Sn4CuPd2 (space group R-3m), (10-11) surface plane, 11.0 Å film; WC (remark: doubtful); mean density of states in a window of roughly ±0.2 eV centred on EF: 0.348 states/eV per atom
FePtCu2 (space group P4mm), (110) surface, 7.6 Å film; PBEsol; surface energy: 2.14 J/m²
Hg2GeSiP4 (space group I-4); r2SCAN; volume per atom: 21.8 Å^3/atom
WMoTa2S8 (space group Pmm2); LDA; mean density of states in a window of roughly ±0.4 eV centred on EF: 0.482 states/eV per atom; mixing energy relative to TaMoS4 and TaWS4 in the Pmma structure: 0.075 meV/atom
CoNiCu3 (space group Imm2); SevenNet-0 (machine-learned potential); volume per atom: 11.3 Å^3/atom
Ga2Cd3La2 (space group C2/m); HSE06; formation energy per atom: -0.49 eV atom⁻¹
Sn3Ge4 (space group Cm); r2SCAN; lattice constant a: 7.431 Å; b: 4.291 Å; c-axis lattice parameter: 24.73 Å
beta-FeSi2, Ni incorporated on the Si sublattice (site 2 of 2), 1 in 16; PBEsol (remark: doubtful: the moment doesn't fit the electron count, so bands are partly filled on this k-mesh); calculated E_gap (HOMO-LUMO): 0.000 eV